First-principles data

| Formula | Symmetry | System | Method | Remark | Result |
|---|---|---|---|---|---|
| N1 Sn1 Sr1 | P4/nmm, No. 129 | - | PET-OMAD-S (machine-learned potential) | without LO-TO splitting | top zone-centre optical mode 620 cm⁻¹ |
| Ru1 Te2 Ti6 | P-62m, No. 189 | - | DFT-PBEsol | - | incompressibility 136 GPa |
| BaPtSn2Si | I4mm | - | hybrid DFT (HSE06) | - | calculated bandgap energy 0.00 eV |
| indium phosphate (InPO₄) | I4₁/amd, No. 141 | - | DFT-PBEsol | - | electron effective mass 0.34 mₑ |
| Fe5 Ru1 | C2/m, No. 12 | - | DFT-PBEsol | without LO-TO splitting | top zone-centre optical mode 320 cm⁻¹ |
| C2 Nb1 Ti3 | R-3m, No. 166 | - | hybrid DFT (HSE06) | - | formation energy from the elements -0.72 eV/atom |
| Au2 Nb1 | P6/mmm, No. 191 | - | DFT (LDA) | - | density of electronic states g(E) within roughly 0.4 eV on either side of the Fermi level 0.347 states/eV per atom |
| As2 Hf1 Ti2 Zr1 | I4mm, No. 107 | at 10 GPa | DFT (LDA) | - | density of electronic states g(E) within roughly 0.2 eV on either side of the Fermi level 0.493 states/eV per atom |